Calculated properties

Crystal & Symmetry & Case & Method & Remark & Result \\
\hline
wurtzite-derived beryllium silicon nitride & - & Be diffusion via vacancies, ion charge: 2, path: the easiest & r²SCAN on a learned potential's paths & - & migration barrier 1.99 eV \\
Sr3B2S6 & C2/c, No. 15 & B on the S site, 8f (0.22, 0.31, 0.78), growth conditions giving the lowest defect formation energy & r²SCAN with HSE06 band edges & further charges may be stable & formation energy with Fermi level in mid gap 4.52 eV \\
β-gallium(III) oxide & C2/m, No. 12 & S replacing O adjacent to Ge replacing Ga & HSE06 hybrid DFT & Ge_Ga–S_O(+5) may not be converged; the host may rearrange around Ge_Ga–S_O(+5); shallow levels aren't counted & highest stable charge 5 e \\
rocksalt rubidium bromide & - & Br diffusion via vacancies, +1 charge state & r2SCAN meta-GGA & - & migration barrier (one hop, over the shortest distance, 4.90 Å) 0.63 eV \\
ordered ZnTe0.2Se0.8 & I-4m2, No. 119 & N replacing Se, 4f position, fractional coordinates 0, 0.5, 0.05 & r²SCAN with HSE06 band edges & - & transition level above valence band (0/-1) 0.09 eV; transition level below conduction band (0/-1) 1.98 eV \\
SnZnAsP & I2_12_12_1, No. 24 & interstitial H atom, growth conditions most conducive to defect formation & r²SCAN with HSE06 band edges & - & formation energy with Fermi level at valence band top (charge +1) 0.86 eV; formation energy with Fermi level at valence band top (charge -1) 2.83 eV \\
Bi3In5S12 & C2/m & S on In's site, site 2a at 0 0 0 & r²SCAN with HSE06 band edges & - & zero phonon line (electron capture at charge 0) 1.31 eV; relaxation energy (electron capture at charge 0) 0.29 eV; mean phonon energy (electron capture at charge 0) 28 meV; lower bound on the Huang Rhys factor (electron capture at charge 0) 10.5; classical barrier to nonradiative capture (electron capture at charge 0) 0.88 eV; emission peak if radiative (electron capture at charge 0) 1.02 eV \\
silver tellurite (Ag2TeO3) & P2_1/c, No. 14 & Sb replacing Te & r²SCAN with HSE06 band edges & - & unpaired electrons (charge 0) 1; unpaired electrons (charge -1) 0.00 \\